First-principles data

elementary step CH3CH2OH* → CH3CHOH* + H* on Cl-covered Ru(0001) with 5.9 preadsorbed Cl atoms per nm², A = 1.02 nm² by harmonic transition-state theory on rev-vdW-DF2 (remark: this method missed its lab check on clean surfaces' barriers) -> log10 of the rate constant of the forward reaction in s⁻¹ at 200 °C 3.7, log10 of the rate constant of the forward reaction in s⁻¹ at 300 °C 5.1, log10 of the rate constant of the forward reaction in s⁻¹ at 400 °C 6.1, log10 of the reverse rate coefficient in s⁻¹ per surface site at 300 °C, for unit coverages of the reacting species 8.0
the reaction CoH(PF3)4* → CoH(PF3)3* + PF3* on Co/Si-terminated CoSi(100) precovered with 6.4 Cl per nm², 1.56 nm² cell by harmonic transition-state theory on RPBE//rev-vdW-DF2 (remark: may be too fast, as any rise to the separated fragments isn't counted; the reactant is unbound in this method, so this means little) -> log10 of the rate constant of the forward reaction in s⁻¹ at 200 °C -6.4, log10 of the rate constant of the forward reaction in s⁻¹ at 300 °C -3.0, log10 of the rate constant of the forward reaction in s⁻¹ at 400 °C -0.7